DFT results

When wz-Al0.75Sc0.25N with Zr and compensating vacancies on 6.25% and 2.08% of the cation lattice sites, respectively (no applied stress, one quasirandom Al32Sc12Zr3N48 supercell, single-domain homogeneous reversal by way of the h-BN-type structure) is calculated with LDA (remark: not checked against measurements), the switching barrier is 53.2 meV per formula unit, the energy of the reversed state relative to the start, with the dopants left in place is 9.6 meV per formula unit and the spontaneous polarization (half the charge switched along c) is 99.3 μC/cm².

When Sc-substituted polar orthorhombic Hf0.5Zr0.5O2 with Sc on 6.25% of cation sites and 1.56% of the O sites vacant to compensate it ((001) thin film, in-plane biaxial strain -1%, one Hf15Zr15Sc2O63 quasirandom supercell, homogeneous ferroelectric switching with the path passing through the tetragonal polymorph) is calculated with r2SCAN (remark: not checked against measurements), the switching barrier is 49.0 meV per formula unit, the energy of the reversed state relative to the start, with the dopants left in place is 6.6 meV per formula unit and the spontaneous polarization (half the charge switched along c) is 51.5 μC/cm².

We ran r2SCAN+rVV10 on wurtzite-structure AlN with 33.3% of its cation sites occupied by Sc (stress-free, one Al32Sc16N48 SQS, most favourable unconstrained ferroelectric reversal path identified in a cell of 48 f.u.) (remark: not checked against measurements) and found that its switching barrier is 60.0 meV per formula unit.

We ran r2SCAN+rVV10 on polar orthorhombic (Pca21) HfO2 with Al on 3.12% of the cation sites and F on 1.56% of the anion sites (stress-free, one quasi-random Hf31AlO63F cell, lowest unconstrained path found for polarization reversal in 32 formula units) (remark: not checked against measurements) and found that its switching barrier is 64.1 meV per formula unit.

We ran r2SCAN+rVV10 on Sr-substituted polar orthorhombic ZrO2 with Sr on 3.12% of cation sites and 1.56% of the O sites vacant to compensate it ((001) epitaxial film, biaxial strain of -1%, alloy modelled by one Zr31SrO63 SQS, spatially uniform switching where the spacer layers turn polar and the polar layers turn into spacers) (remark: not checked against measurements) and found that its switching barrier is 49.6 meV per formula unit, its energy of the reversed state relative to the start, with the dopants left in place is 24.9 meV per formula unit and its spontaneous polarization (half the charge switched along c) is 52.1 μC/cm².

We ran r2SCAN on wurtzite AlN:Y with 8.33% cation substitution and Y columns running along the c axis (no applied stress, Al44Y4N48 supercell, polarity inversion in 48 f.u. via the lowest-energy unconstrained route found) (remark: not checked against measurements) and found that its switching barrier is 78.5 meV per formula unit.

We ran PBEsol on (Li, In)-codoped w-ZnO with Li on 4.17% and In on 4.17% of cation sites (stress-free, one Zn44Li2In2O48 SQS, most favourable unconstrained ferroelectric reversal path identified in a cell of 48 f.u.) (remark: not checked against measurements) and found that its switching barrier is 54.7 meV per formula unit.

When Sc/Nb co-substituted Pca2₁ ZrO2 (Sc on 6.25% of cation sites, Nb on 6.25% of cation sites) (stress-free, one Zr28Sc2Nb2O64 SQS, most favourable unconstrained ferroelectric reversal path identified in a cell of 32 f.u.) is calculated with PBEsol (remark: not checked against measurements; its saddle is one of uniform reversal), the switching barrier is 38.8 meV per formula unit.

We ran r2SCAN+rVV10 on polar orthorhombic (Pca2_1) HfO2, Mo on 6.25% of cation sites, compensating cation vacancies on 3.12% of cation sites (stress-free, one Hf29Mo2O64 SQS, most favourable unconstrained ferroelectric reversal path identified in a cell of 32 f.u.) (remark: not checked against measurements; the saddle is unconfirmed) and found that its switching barrier is 47.3 meV per formula unit.

When wurtzite-structure Al0.67Sc0.33N with 12.5% of its cation sites occupied by In (stress-free, one Al26Sc16In6N48 SQS, most favourable unconstrained ferroelectric reversal path identified in a cell of 48 f.u.) is calculated with PBEsol (remark: not checked against measurements), the switching barrier is 72.1 meV per formula unit.

We ran LDA on scandium-doped wurtzite GaN (25% of cation sites) with dopants filling consecutive basal planes in turn (stress: 0, cell: Ga36Sc12N48, polarization switching: homogeneous, path: via layered hexagonal) (remark: not checked against measurements) and found that its switching barrier is 299.2 meV per formula unit and its energy of the reversed state relative to the start, with the dopants left in place is 0.0 meV per formula unit.

When Si-alloyed polar Pca2₁ ZrO2 with Si on 6.25% of cation sites ((001) thin film, in-plane biaxial strain -3%, one Zr30Si2O64 quasirandom supercell, homogeneous ferroelectric switching along the Pbcm path in which O²⁻ penetrates the cation planes) is calculated with r2SCAN+rVV10 (remark: not checked against measurements), the switching barrier is 120.3 meV per formula unit, the energy of the reversed state relative to the start, with the dopants left in place is 0.3 meV per formula unit and the spontaneous polarization (half the charge switched along c) is 70.5 μC/cm².

When polar orthorhombic (Pca21) ZrO2 with Gd on 12.5% of the cation sites and Ta on 12.5% of the cation sites (stress-free, one quasi-random Zr24Gd4Ta4O64 cell, lowest unconstrained path found for polarization reversal in 32 formula units) is calculated with r2SCAN+rVV10 (remark: not checked against measurements; the saddle is unconfirmed), the switching barrier is 11.1 meV per formula unit.

When wurtzite AlN with Er on 50% of the cation sites (stress-free, one quasi-random Al24Er24N48 cell, lowest unconstrained path found for polarization reversal in 48 formula units) is calculated with PBEsol (remark: not checked against measurements), the switching barrier is 38.3 meV per formula unit.

We ran PBEsol on polar orthorhombic (Pca21) Hf0.5Zr0.5O2 ((001) film at 0% biaxial strain, one quasi-random Hf16Zr16O64 cell, uniform polarization reversal with the polar and spacer layers swapping roles) (remark: not checked against measurements) and found that its switching barrier is 61.7 meV per formula unit and its spontaneous polarization (half the charge switched along c) is 54.5 μC/cm².

When wurtzite-structure Ga0.75Sc0.25N with 25% of its cation sites occupied by Al (no applied stress, one quasirandom Ga24Sc12Al12N48 supercell, single-domain homogeneous reversal by way of the h-BN-type structure) is calculated with r2SCAN+rVV10 (remark: not checked against measurements), the switching barrier is 222.9 meV per formula unit and the energy of the reversed state relative to the start, with the dopants left in place is 2.1 meV per formula unit.

We ran PBEsol on Y–Ce co-doped polar o-phase Hf0.5Zr0.5O2 (Pca2_1) with Y on 6.25% and Ce on 3.12% of cation sites, compensated by vacancies on 1.56% of O sites (stress-free, one Zr15Hf14Y2CeO63 SQS, most favourable unconstrained ferroelectric reversal path identified in a cell of 32 f.u.) (remark: not checked against measurements) and found that its switching barrier is 33.4 meV per formula unit.

We ran r2SCAN+rVV10 on Ba-substituted polar orthorhombic ZrO2 with Ba on 3.12% of cation sites and 1.56% of the O sites vacant to compensate it ((001) thin film, in-plane biaxial strain -1%, one Zr31BaO63 quasirandom supercell, homogeneous ferroelectric switching along the Pbcm path in which O²⁻ penetrates the cation planes) (remark: not checked against measurements) and found that its switching barrier is 123.2 meV per formula unit, its energy of the reversed state relative to the start, with the dopants left in place is -0.1 meV per formula unit and its spontaneous polarization (half the charge switched along c) is 62.0 μC/cm².

We ran PBEsol on Lu-substituted polar orthorhombic HfO2 with Lu on 6.25% of cation sites and 1.56% of the O sites vacant to compensate it (stress-free, single Hf30Lu2O63 special quasirandom structure, collective polarization reversal through the Pbcm intermediate with oxygen crossing the cation planes) (remark: not checked against measurements) and found that its switching barrier is 169.2 meV per formula unit, its energy of the reversed state relative to the start, with the dopants left in place is 2.4 meV per formula unit and its spontaneous polarization (half the charge switched along c) is 67.0 μC/cm².

We ran PBEsol on Ga-substituted polar orthorhombic Hf0.5Zr0.5O2 with Ga on 6.25% of cation sites and 1.56% of the O sites vacant to compensate it ((111) thin film, in-plane biaxial strain +1%, one Hf15Zr15Ga2O63 quasirandom supercell, homogeneous ferroelectric switching with the path passing through the tetragonal polymorph) (remark: not checked against measurements; the tetragonal structure is distorted) and found that its switching barrier is 41.1 meV per formula unit, its energy of the reversed state relative to the start, with the dopants left in place is 32.9 meV per formula unit and its spontaneous polarization (half the charge switched along c) is 43.7 μC/cm².

We ran r2SCAN+rVV10 on wurtzite GaN with Zn on 12.5% of the cation sites and Ti on 12.5% of the cation sites (stress-free, one quasi-random Ga36Zn6Ti6N48 cell, uniform polarization reversal through the layered hexagonal structure) (remark: not checked against measurements) and found that its switching barrier is 330.7 meV per formula unit, its energy of the reversed state relative to the start, with the dopants left in place is -1.3 meV per formula unit and its spontaneous polarization (half the charge switched along c) is 130.9 μC/cm².

When Sn-alloyed polar Pca2₁ HfO2 with Sn on 6.25% of cation sites (stress-free, one Hf30Sn2O64 SQS, most favourable unconstrained ferroelectric reversal path identified in a cell of 32 f.u.) is calculated with PBEsol (remark: not checked against measurements), the switching barrier is 59.8 meV per formula unit.

When wurtzite Al0.75Sc0.25N:Be (18.8% of cation sites) with compensating N vacancies (6.25% of N sites) (stress-free, one Al27Sc12Be9N45 SQS, most favourable unconstrained ferroelectric reversal path identified in a cell of 48 f.u.) is calculated with r2SCAN+rVV10 (remark: not checked against measurements), the switching barrier is 36.9 meV per formula unit.

When wurtzite Al0.75Sc0.25N with Mg on 12.5% of the cation sites and compensating vacancies on 4.17% of the N sites (stress-free, one quasi-random Al30Sc12Mg6N46 cell, uniform polarization reversal through the layered hexagonal structure) is calculated with r2SCAN (remark: not checked against measurements), the switching barrier is 70.4 meV per formula unit and the energy of the reversed state relative to the start, with the dopants left in place is 10.9 meV per formula unit.

When Sc-substituted polar orthorhombic ZrO2 with Sc on 12.5% of cation sites and 3.12% of the O sites vacant to compensate it (stress-free, one Zr28Sc4O62 SQS, most favourable unconstrained ferroelectric reversal path identified in a cell of 32 f.u.) is calculated with HSE06 on r2SCAN+rVV10 geometries (remark: not checked against measurements; the polar phase is strongly distorted), the switching barrier is 10.4 meV per formula unit.

We ran PBEsol on Gd/Ta co-substituted Pca2₁ Hf0.5Zr0.5O2 (Gd on 12.5% of cation sites, Ta on 12.5% of cation sites) (stress-free, single Hf12Zr12Gd4Ta4O64 special quasirandom structure, collective polarization reversal through the Pbcm intermediate with oxygen crossing the cation planes) (remark: not checked against measurements) and found that its switching barrier is 130.1 meV per formula unit, its energy of the reversed state relative to the start, with the dopants left in place is 0.3 meV per formula unit and its spontaneous polarization (half the charge switched along c) is 66.9 μC/cm².

When wurtzite-structure Al0.75Sc0.25N with 8.33% of its cation sites occupied by B ((0001) thin film, in-plane biaxial strain +2%, one Al32Sc12B4N48 quasirandom supercell, homogeneous ferroelectric switching along the path through the planar h-BN-like configuration) is calculated with PBEsol (remark: not checked against measurements), the switching barrier is 108.9 meV per formula unit and the energy of the reversed state relative to the start, with the dopants left in place is 5.4 meV per formula unit.

When wurtzite AlN with B on 8.33% of the cation sites, with the dopants filling whole columns along c (stress-free, Al44B4N48 cell, lowest unconstrained path found for polarization reversal in 48 formula units) is calculated with HSE06 on r2SCAN+rVV10 geometries (remark: not checked against measurements), the switching barrier is 84.3 meV per formula unit.

We ran r2SCAN on polar orthorhombic (Pca21) ZrO2 ((111) film at -1% biaxial strain, uniform polarization reversal through the tetragonal structure) (remark: not checked against measurements) and found that its switching barrier is 39.2 meV per formula unit and its spontaneous polarization (half the charge switched along c) is 54.1 μC/cm².

We ran LDA on La–Ti co-doped polar o-phase HfO2 (Pca2_1) with La on 12.5% and Ti on 6.25% of cation sites, compensated by vacancies on 3.12% of O sites (stress-free cell, one SQS of composition Hf26La4Ti2O62, uniform +P to -P reversal, polar ↔ spacer layers) (remark: not checked against measurements; the polar phase is strongly distorted; probably an upper bound) and found that its switching barrier is 21.6 meV per formula unit.

We ran r2SCAN on polar orthorhombic (Pca21) ZrO2 with Gd on 6.25% of the cation sites and compensating vacancies on 1.56% of the O sites ((111) film at 0% biaxial strain, one quasi-random Zr30Gd2O63 cell, lowest unconstrained path found for polarization reversal in 32 formula units) (remark: not checked against measurements) and found that its switching barrier is 16.4 meV per formula unit.

When wurtzite-structure GaN with 33.3% of its cation sites occupied by Er (no applied stress, one quasirandom Ga32Er16N48 supercell, single-domain homogeneous reversal by way of the h-BN-type structure) is calculated with PBEsol (remark: not checked against measurements), the switching barrier is 227.2 meV per formula unit, the energy of the reversed state relative to the start, with the dopants left in place is 1.1 meV per formula unit and the spontaneous polarization (half the charge switched along c) is 108.6 μC/cm².